{"formula": "organosilicate glass (SiCOH) with 25% of its bridges as Si-CH2-Si (Si32C16O48H32 model)", "case": "reaction Si-O + H2 → Si-H + H-O of one molecule with one Si-O bond, at one typical 1.63 Å bond of the attacked SiO4 unit, leaving O shared by 2 Si with a bond angle of 128°, molecule adjacent prior to reaction", "xc": "r2SCAN+rVV10", "remark": "the glass is a bond-switching model", "r(Si_attacked–O_leaving) [angstrom]": 1.63, "d(Si–H) between the attacked atom and the attacking atom from the molecule [angstrom]": 4.42, "d(H_attacking–H_transferred) [angstrom]": 0.75, "interatomic distance between the departing O and the migrating H [angstrom]": 2.92}
{"formula": "organosilicate glass (SiCOH) with CH3/Si = 2/3 (Si27C18O45H54 model)", "case": "reaction Si-O + CH3OH → Si-OCH3 + H-O of one molecule with one Si-O bond, pre-reaction complex at one representative 1.62 Å Si–O bond, attacked Si coordinated by 3 O and 1 C, leaving O by 2 Si, Si–O–Si angle 150°", "xc": "r2SCAN+rVV10", "remark": "the glass is a bond-switching model", "r(Si_attacked–O_leaving) [angstrom]": 1.62, "Si(attacked)–O(molecule) distance [angstrom]": 5.77, "d(O_molecule–H_transferred) [angstrom]": 0.97, "interatomic distance between the departing O and the migrating H [angstrom]": 6.95}
{"formula": "vitreous SiO2", "case": "reaction Si-O + H2S → Si-SH + H-O of one molecule with one Si-O bond, pre-reaction complex at one 1.64 Å bond chosen for a low-energy transition state, attacked Si bonded to 4 O, leaving O bonded to 2 Si, Si–O–Si angle 128°", "xc": "r2SCAN+rVV10", "remark": "a learned potential made the glass", "r(Si_attacked–O_leaving) [angstrom]": 1.64, "Si(attacked)–S(molecule) distance [angstrom]": 3.57, "d(S_molecule–H_transferred) [angstrom]": 1.34, "interatomic distance between the departing O and the migrating H [angstrom]": 2.75}
{"formula": "vitreous Si2N2O", "case": "reaction Si-O + H2 → Si-H + H-O of one molecule with one Si-O bond, at one 1.68 Å bond picked for a low product, with the attacked Si bonded to 3 O and 1 N, and the leaving O to 2 Si at an angle of 89° to the bond, with the molecule beside it, before it reacts", "xc": "r2SCAN+rVV10", "remark": "a learned potential made the glass", "r(Si_attacked–O_leaving) [angstrom]": 1.68, "d(Si–H) between the attacked atom and the attacking atom from the molecule [angstrom]": 2.59, "d(H_attacking–H_transferred) [angstrom]": 0.74, "interatomic distance between the departing O and the migrating H [angstrom]": 2.67}
{"formula": "amorphous SiO2 (OH/Si = 1/6, modeled as Si36O75H6)", "case": "reaction Si-O + HF → Si-F + H-O of one molecule with one Si-O bond, product state for one 1.61 Å Si–O bond chosen for a low-energy transition state, attacked Si bonded to 4 O, leaving O bonded to 2 Si with a bond angle of 130°", "xc": "r2SCAN+rVV10", "remark": "the glass is a bond-switching model; the attacked bond doesn't fully break", "r(Si_attacked–O_leaving) [angstrom]": 1.84, "Si(attacked)–F(molecule) distance [angstrom]": 1.71, "d(F_molecule–H_transferred) [angstrom]": 1.93, "interatomic distance between the departing O and the migrating H [angstrom]": 0.98}
{"formula": "phosphosilicate glass (PSG) with P:Si = 1:8 (Si32P4O74 model)", "case": "reaction Si-O + HBr → Si-Br + H-O of one molecule with one Si-O bond, in the activated complex for reaction at Si in 4-fold O coordination, cleaving a typical 1.62 Å bond to O that links 2 Si at an angle of 148°", "xc": "r2SCAN+rVV10", "remark": "the glass is a bond-switching model", "r(Si_attacked–O_leaving) [angstrom]": 1.85, "Si(attacked)–Br(molecule) distance [angstrom]": 2.61, "d(Br_molecule–H_transferred) [angstrom]": 1.95, "interatomic distance between the departing O and the migrating H [angstrom]": 1.04}
{"formula": "fluorosilicate glass (SiOF) with 7% F (modelled as Si36F8O68)", "case": "reaction Si-O + HF → Si-F + H-O of one molecule with one Si-O bond, at one 1.63 Å bond picked for a low transition state, with the attacked Si bonded to 4 O, and the leaving O to 2 Si at an angle of 132° to the bond, with the molecule beside it, before it reacts", "xc": "r2SCAN+rVV10", "remark": "the glass is a bond-switching model", "r(Si_attacked–O_leaving) [angstrom]": 1.63, "Si(attacked)–F(molecule) distance [angstrom]": 3.31, "d(F_molecule–H_transferred) [angstrom]": 0.94, "interatomic distance between the departing O and the migrating H [angstrom]": 2.88}
{"formula": "amorphous SiOₓ with x = 1.5 (modelled as Si44O66)", "case": "reaction Si-O + H2O → Si-OH + H-O of one molecule with one Si-O bond, at one 1.63 Å bond picked as typical, with the attacked Si bonded to 4 O, and the leaving O to 2 Si at an angle of 156° to the bond, with the molecule beside it, before it reacts", "xc": "r2SCAN+rVV10", "remark": "the glass is a bond-switching model", "r(Si_attacked–O_leaving) [angstrom]": 1.62, "Si(attacked)–O(molecule) distance [angstrom]": 3.25, "d(O_molecule–H_transferred) [angstrom]": 0.97, "interatomic distance between the departing O and the migrating H [angstrom]": 2.92}
{"formula": "OSG network (SiCOH) of composition Si30C10O55H30 with a third as many CH3 groups as silicon atoms", "case": "reaction Si-O + H2 → Si-H + H-O of one molecule with one Si-O bond, at one typical 1.61 Å bond of the attacked SiO4 unit, leaving O shared by 2 Si with a bond angle of 132°, molecule adjacent prior to reaction", "xc": "r2SCAN+rVV10", "remark": "the glass is a bond-switching model", "r(Si_attacked–O_leaving) [angstrom]": 1.61, "d(Si–H) between the attacked atom and the attacking atom from the molecule [angstrom]": 4.02, "d(H_attacking–H_transferred) [angstrom]": 0.75, "interatomic distance between the departing O and the migrating H [angstrom]": 3.71}
{"formula": "vitreous HfSiO4", "case": "reaction Si-O + H2O → Si-OH + H-O of one molecule with one Si-O bond, at one 1.59 Å bond picked for a low transition state, with the attacked Si bonded to 4 O, and the leaving O to 1 Si and 1 Hf at an angle of 117° to the bond, with the molecule beside it, before it reacts", "xc": "r2SCAN+rVV10", "remark": "a learned potential made the glass; other bonds change too", "r(Si_attacked–O_leaving) [angstrom]": 1.61, "Si(attacked)–O(molecule) distance [angstrom]": 3.12, "d(O_molecule–H_transferred) [angstrom]": 1.00, "interatomic distance between the departing O and the migrating H [angstrom]": 2.93}
{"formula": "vitreous Al2SiO5", "case": "reaction Si-O + HF → Si-F + H-O of one molecule with one Si-O bond, at one 1.57 Å bond picked for a low transition state, with the attacked Si bonded to 4 O, and the leaving O to 1 Si and 1 Al at an angle of 121° to the bond, at the transition state", "xc": "r2SCAN+rVV10", "remark": "a learned potential made the glass; other bonds change too; the attacked bond doesn't fully break", "r(Si_attacked–O_leaving) [angstrom]": 1.64, "Si(attacked)–F(molecule) distance [angstrom]": 2.58, "d(F_molecule–H_transferred) [angstrom]": 1.16, "interatomic distance between the departing O and the migrating H [angstrom]": 1.19}
{"formula": "amorphous Na2Si2O5", "case": "reaction Si-O + H2O → Si-OH + H-O of one molecule with one Si-O bond, at one 1.57 Å bond picked for a low transition state, with the attacked Si bonded to 4 O, and the leaving O to 1 Si and 3 Na at angles of 92°, 100° and 147° to the bond, in the product", "xc": "r2SCAN+rVV10", "remark": "a learned potential made the glass; other bonds change too; the attacked bond doesn't fully break", "r(Si_attacked–O_leaving) [angstrom]": 1.72, "Si(attacked)–O(molecule) distance [angstrom]": 1.70, "d(O_molecule–H_transferred) [angstrom]": 3.31, "interatomic distance between the departing O and the migrating H [angstrom]": 0.97}
{"formula": "amorphous silicon oxycarbide with 9% C and no H (modelled as Si42C10O64)", "case": "reaction Si-O + NH3 → Si-NH2 + H-O of one molecule with one Si-O bond, at one 1.61 Å bond picked as typical, with the attacked Si bonded to 4 O, and the leaving O to 2 Si at an angle of 122° to the bond, in the product", "xc": "r2SCAN+rVV10", "remark": "the glass is a bond-switching model; other bonds change too", "r(Si_attacked–O_leaving) [angstrom]": 2.80, "Si(attacked)–N(molecule) distance [angstrom]": 1.64, "d(N_molecule–H_transferred) [angstrom]": 2.70, "interatomic distance between the departing O and the migrating H [angstrom]": 0.97}
{"formula": "B- and P-doped silica glass with B:P:Si = 3:2:14 (simulated as Si28B6P4O75)", "case": "reaction Si-O + NH3 → Si-NH2 + H-O of one molecule with one Si-O bond, single typical site, bond length 1.61 Å, target Si coordination: 4 O, leaving O coordination: 2 Si, bond angle at O: 150°, evaluated for the reaction product", "xc": "r2SCAN+rVV10", "remark": "the glass is a bond-switching model", "r(Si_attacked–O_leaving) [angstrom]": 3.22, "Si(attacked)–N(molecule) distance [angstrom]": 1.67, "d(N_molecule–H_transferred) [angstrom]": 3.00, "interatomic distance between the departing O and the migrating H [angstrom]": 0.97}
{"formula": "OSG network (SiCOH) of composition Si22C22O33H66 with as many CH3 groups as silicon atoms", "case": "reaction Si-O + NH3 → Si-NH2 + H-O of one molecule with one Si-O bond, pre-reaction complex at one representative 1.62 Å Si–O bond, attacked Si coordinated by 3 O and 1 C, leaving O by 2 Si, Si–O–Si angle 150°", "xc": "r2SCAN+rVV10", "remark": "the glass is a bond-switching model", "r(Si_attacked–O_leaving) [angstrom]": 1.62, "Si(attacked)–N(molecule) distance [angstrom]": 5.60, "d(N_molecule–H_transferred) [angstrom]": 1.02, "interatomic distance between the departing O and the migrating H [angstrom]": 6.42}